First-principles data

compound  symmetry  measured  theory  remark  net magnetization [μB per atom]
IrSr3N  Pnma  -  DFT (r2SCAN)  -  0.0
Pd3NiCaO8  R-3m  -  r²SCAN+U  -  0.0
Ni5BaSi3  Cmcm  -  DFT (r2SCAN)  -  0.0
elpasolite NiNaK2F6  -  -  DFT (r2SCAN)  the magnetic order is undecided  0.0
Cd2Au4Sr  I4/mmm  -  DFT (r2SCAN)  -  0.0
CsFeCrO4  I-4  -  DFT (PBE)  -  0.4
Gd2Ca  Fd-3m  -  DFT (PBE)  -  0.0
FeLiH2  P4/mmm  -  DFT (r2SCAN)  -  0.6
Cr3O2F5  C2/c  -  r²SCAN+U  -  0.0
Mn2Ni2Sr4O11  R-3m  -  DFT (r2SCAN)  -  0.0
Ru5La10Br4  C2/m  -  r²SCAN+rVV10  -  0.0
TaI3Br2  P-62c  -  optB86b-vdW  -  0.0
PdCu2Te2I2  P-3m1  -  r²SCAN+rVV10  -  0.0
Co12TbB6  R-3m  saturation moment per atom 0.168 μB (4 K, at 2 T)  DFT (r2SCAN)  4f moments left out  0.5
SnNa2Te2  P-3m1  -  HSEsol  -  0.0
NiF3  P312  -  r²SCAN+U  -  0.0
NaAuO2  Pmmm  -  DFT (r2SCAN)  -  0.0
beta-TeO3  -  -  DFT (PBE)  -  0.0
KBaRe2O6  P4/mmm  -  DFT (r2SCAN)  -  0.0
Rb3CrO7C2  Cmmm  -  r²SCAN+U  -  0.0
AuAgPS3  C2  -  r²SCAN+D4  -  0.0
Cr2O4F  C2/c  -  DFT (PBE)  -  0.0
Ca3WO6  R-3  -  r²SCAN+U  -  0.0
Sr2AgO2Br  R-3m  -  r²SCAN+rVV10  -  0.0
BiAuBa2  Fm-3m  -  hybrid DFT (HSE06)  -  0.0
Ga2Au3Sr  P6/mmm  -  DFT (r2SCAN)  -  0.0
CsRuO3  P63/mmc  -  DFT (r2SCAN)  -  0.0
ScIr3C  Pm-3m  -  DFT (r2SCAN)  -  0.0
Li2ZnGeO4  I-42m  -  hybrid DFT (HSE06)  -  0.0
In3ZnAsS4  P1  -  DFT (r2SCAN)  -  0.0
RhBiS  P2_13  -  r²SCAN+D4  -  0.0
CuRbCl3  Pbcn  -  DFT (PBE)  -  0.0